At the harmonic transition-state theory on rev-vdW-DF2 level, MoO(OH)I2(ads) → MoOI2(ads) + OH(ads) on Mo(321) (remark: this method missed its lab check on barriers; a bond is so stretched that an adsorbate may be little more than its pieces; the barrier may be far too high, as the path may not begin at the reactant's lowest pose) shows a log10 of the forward rate coefficient in s⁻¹ at 200 °C of 8.5, a log10 of the forward rate coefficient in s⁻¹ at 300 °C of 9.3, a log10 of the forward rate coefficient in s⁻¹ at 400 °C of 9.8 and a log10 of the reverse reaction rate per site in s⁻¹ at unit coverages and 300 °C of 3.3. According to harmonic transition-state theory on rev-vdW-DF2, the reaction Ru(tmm)(CO)3* → Ru(tmm)(CO)2* + CO* on Ru(0001) precovered with 10.1 O per nm² (1.59 nm² cell, tmm: trimethylenemethane) (remark: this method missed its lab check on clean surfaces' barriers; may be too fast, as any rise to the separated fragments isn't counted) has a log10 of the forward rate coefficient in s⁻¹ at 200 °C of 10.0, a log10 of the forward rate coefficient in s⁻¹ at 300 °C of 10.5, a log10 of the forward rate coefficient in s⁻¹ at 400 °C of 10.8 and a log10 of the reactive sticking probability at 300 °C, assuming no blocking by the layer of 0.0. According to harmonic transition-state theory on optB88-vdW//rev-vdW-DF2, cyclo[CCCH2CHCHCHCH2CH]_ads → cyclo[CCCH2CHCHCCH2CH]_ads + H_ads at the rhodium (211) surface (remark: the same calculation in rev-vdW-DF2 missed its lab check on barriers) has a log10 of the forward rate coefficient in s⁻¹ at 200 °C of 3.0, a log10 of the forward rate coefficient in s⁻¹ at 300 °C of 4.8, a log10 of the forward rate coefficient in s⁻¹ at 400 °C of 6.0 and a log10 of the reverse reaction rate per site in s⁻¹ at unit coverages and 300 °C of 7.2.